Computed values

crystal & space group & method & remark & enthalpy of mixing ΔH_mix from the Immm end members Lu2S2Se and Lu2S2Te [meV atom⁻¹] \\
\hline
Lu4S4TeSe & C2/m & LDA & doubtful: it includes the strain energy of another functional's geometry & 12.41 \\